Simulation summary

Task: estimate the transition-state theory on rev-vdW-DF2//r2SCAN+rVV10 result for MoCl5 adsorbed on β-Si3N4(0001) with 6.0 OH and 6.0 NH per nm² (1.50 nm² cell) (remark: not checked against measurements; includes a surface proton's move; the slab has a lower form).
Answer: activation energy of non-dissociative desorption at 250 °C (Arrhenius) 1.25 eV, log10 of the first-order rate constant for molecular desorption in s⁻¹ at 150 °C 3.0, log10 of the first-order rate constant for molecular desorption in s⁻¹ at 250 °C 5.9, log10 of the first-order rate constant for molecular desorption in s⁻¹ at 350 °C 7.8 and log10 of the first-order rate constant for molecular desorption in s⁻¹ at 450 °C 9.2

Q: What does transition-state theory on optB88-vdW//r2SCAN+rVV10 give for benzoic acid adsorbed on clean (111) surface of copper (0.88 nm² surface unit cell) (remark: not checked against measurements)?
A: The activation energy of non-dissociative desorption at 250 °C (Arrhenius) is 0.74 eV, the log10 of the first-order rate constant for molecular desorption in s⁻¹ at 150 °C is 8.2, the log10 of the first-order rate constant for molecular desorption in s⁻¹ at 250 °C is 9.9, the log10 of the first-order rate constant for molecular desorption in s⁻¹ at 350 °C is 11.0 and the log10 of the first-order rate constant for molecular desorption in s⁻¹ at 450 °C is 11.8.

Task: estimate the transition-state theory on r2SCAN+rVV10 result for bis(cyclopentadienyl)ruthenium adsorbed on amorphous Al2O3 surface bearing 7.2 OH groups per nm² (1.11 nm² surface unit cell) (remark: not checked against measurements; one patch of a glass that a learned potential made; the slab has a lower form).
Answer: activation energy of non-dissociative desorption at 250 °C (Arrhenius) 0.78 eV, log10 of the pre-exponential for desorption of the adsorbed molecule without reaction, in s⁻¹, at 250 °C 16.4, log10 of the first-order rate constant for molecular desorption in s⁻¹ at 150 °C 7.1, log10 of the first-order rate constant for molecular desorption in s⁻¹ at 250 °C 8.9, log10 of the first-order rate constant for molecular desorption in s⁻¹ at 350 °C 10.1 and log10 of the first-order rate constant for molecular desorption in s⁻¹ at 450 °C 10.9

Q: What does transition-state theory on r2SCAN+rVV10 give for butylsilane adsorbed on amorphous SiO2 with 4.1 OH per nm² (1.45 nm² cell) (remark: not checked against measurements; one patch of a glass that a learned potential made; the slab has a lower form)?
A: The activation energy of non-dissociative desorption at 250 °C (Arrhenius) is 0.60 eV, the log10 of the pre-exponential for desorption of the adsorbed molecule without reaction, in s⁻¹, at 250 °C is 17.3, the log10 of the first-order rate constant for molecular desorption in s⁻¹ at 150 °C is 10.2, the log10 of the first-order rate constant for molecular desorption in s⁻¹ at 250 °C is 11.6, the log10 of the first-order rate constant for molecular desorption in s⁻¹ at 350 °C is 12.5 and the log10 of the first-order rate constant for molecular desorption in s⁻¹ at 450 °C is 13.1.

Q: What does transition-state theory on r2SCAN+rVV10 give for Mo(CO)6 adsorbed on a full inhibitor layer of hexafluoroacetylacetone (enol) (bound by Hhfac → C5HO2F6* + ½ H2; 2.0 per nm²) on clean (110) surface of tungsten (1.48 nm² surface unit cell) (remark: not checked against measurements; with estimated vibrations)?
A: The activation energy of non-dissociative desorption at 250 °C (Arrhenius) is 0.82 eV, the log10 of the pre-exponential for desorption of the adsorbed molecule without reaction, in s⁻¹, at 250 °C is 19.5, the log10 of the first-order rate constant for molecular desorption in s⁻¹ at 150 °C is 9.7, the log10 of the first-order rate constant for molecular desorption in s⁻¹ at 250 °C is 11.6 and the log10 of the first-order rate constant for molecular desorption in s⁻¹ at 350 °C is 12.9.

Task: estimate the transition-state theory on optB88-vdW//r2SCAN+rVV10 result for MoCl5 adsorbed on a full inhibitor layer of methanesulfonic acid (bound by MeSO3H → CH3SO3* + ½ H2; 5.9 per nm²) on clean (110) surface of molybdenum (1.54 nm² surface unit cell) (remark: not checked against measurements; each molecule is taken to wait as the bound ion; the adsorbed precursor is ionized, so this holds only at about one per cell; with estimated vibrations).
Answer: activation energy of non-dissociative desorption at 400 °C (Arrhenius) 1.24 eV, log10 of the first-order rate constant for molecular desorption in s⁻¹ at 250 °C 4.8, log10 of the first-order rate constant for molecular desorption in s⁻¹ at 400 °C 7.6 and log10 of the first-order rate constant for molecular desorption in s⁻¹ at 550 °C 9.2

Q: What does transition-state theory on rev-vdW-DF2//r2SCAN+rVV10 give for trichloro(cyclopentadienyl)hafnium adsorbed on a full inhibitor layer of bis(dimethylamino)dimethylsilane (bound by SiMe2(NMe2)2 → SiC6H17N2* + ½ H2; 1.9 per nm²), less one molecule per cell, on clean (0001) surface of ruthenium (1.57 nm² surface unit cell) (remark: not checked against measurements; with estimated vibrations)?
A: The activation energy of non-dissociative desorption at 250 °C (Arrhenius) is 1.94 eV, the log10 of the first-order rate constant for molecular desorption in s⁻¹ at 150 °C is -4.0, the log10 of the first-order rate constant for molecular desorption in s⁻¹ at 250 °C is 0.4 and the log10 of the first-order rate constant for molecular desorption in s⁻¹ at 350 °C is 3.4.

Q: What does transition-state theory on optB88-vdW//r2SCAN+rVV10 give for MoCl5 adsorbed on Cl-terminated monoclinic HfO2(-111) (2.3 terminal and 6.9 bridging Cl nm⁻²) (1.31 nm² surface unit cell) (remark: not checked against measurements; includes the strain of a crowded layer)?
A: The activation energy of non-dissociative desorption at 250 °C (Arrhenius) is 0.56 eV, the log10 of the first-order rate constant for molecular desorption in s⁻¹ at 150 °C is 10.5, the log10 of the first-order rate constant for molecular desorption in s⁻¹ at 250 °C is 11.8 and the log10 of the first-order rate constant for molecular desorption in s⁻¹ at 350 °C is 12.6.